Simulation summary

## amorphous indium gallium oxide with an atomic In:Ga ratio of 1:5, O atom (bonded to 3 Ga; 2.99 Å from the defect) (the higher in coupling of 2 such) at an O vacancy holding one H (charge +1; as H on metal; the missing O was bonded to 1 In and 2 Ga; nearest metals Ga at 2.0 Å, In at 2.1 Å, Ga at 3.0 Å, Ga at 3.1 Å and Ga at 3.6 Å)
LAK on r²SCAN geometries results
remark: such values missed their lab check; a learned potential made the glass
quadrupole coupling C_Q of ¹⁷O: 5.89 MHz